| crystal | case | functional | ΔE_ZPE of the intrinsic activation barrier (adsorbed state → TS) [eV] | zero-point vibrational energy (ZPVE) correction to the TS energy, relative to the separated reactants [eV] | ZPE(adsorbed state before reaction) − ZPE(separated reactants) [eV] | zero-point energy correction to the reaction energy from the separated reactants to the separated products [eV] |
|---|---|---|---|---|---|---|
| hydroxylated α-cristobalite SiO2(101) with 4.9 single silanols per nm² | reaction O-AlEt2* + H2O → O-AlEt(OH)* + C2H6 (co-reactant's ligand exchange; following O-H* + AlEt3 → O-AlEt2* + C2H6; the grafted Al is bonded to one O and one OH of the surface), 1.63 nm² surface cell | r²SCAN+rVV10 | -0.13 | -0.02 | 0.11 | 0.06 |